First-principles data

LaZn₄ (I4/mmm, tetragonal) by r²SCAN+D4+SOC -> DOS within ~0.2 eV of E_F 0.311 states/eV per atom
Cu₅As (Cmmm, orthorhombic) by r2SCAN (remark: without LO-TO splitting) -> top zone-centre optical mode 220 cm⁻¹
InYScAl (F-43m) by PBEsol -> elastic constant C44 62.30 GPa, Drude plasma energy ħω_p averaged over directions 3.260 eV, orientationally averaged ρλ figure of merit 24.24 10⁻¹⁶ Ω m², Hill-averaged Poisson ratio 0.331
AuBr₃ (P1̄, triclinic) by HSE06+D3 -> unit-cell parameter a 6.549 Å, unit-cell parameter b 6.583 Å, length of lattice vector c 6.770 Å, crystal density 5.471 g/cm^3, average nearest-neighbor distance ⟨d_NN⟩ 2.421 Å, minimum distance from Au to its nearest neighbors 2.401 Å